TaPtGa (F-43m) (-1% uniaxial strain along [110]) was studied in HSE06, where its theoretical electronic band gap equals 1.51 eV.
Zr2CO (R3m) (in the Ti2CO lattice) was studied in HSE06, where its theoretical electronic band gap equals 0.00 eV.
Within GW (G0W0@PBE), MgZnO2 (Cm) is found to have a theoretical electronic band gap of 3.65 eV. As measured, Mg0.5Zn0.5O (alloy) has a band gap of 4.5 eV (film, metastable solid solution).
SnPtS4 (Imma) was studied in MS0, where its theoretical electronic band gap equals 1.15 eV.
MgAcGeBr (R-3m) (at 1 GPa) was studied in DD-PBE0, where its theoretical electronic band gap equals 1.40 eV.
Within HSE06, ZrNb2Si2 (P4/mbm) is found to have a theoretical electronic band gap of 0.00 eV.
Within HSE06, TaSc2Ru3 (P4/mmm) is found to have a theoretical electronic band gap of 0.00 eV.
Within HSE06, RuAlCl6 (R-3m) (+1% uniaxial deformation along [0001]) (remark: not the ground state) is found to have a theoretical electronic band gap of 2.24 eV.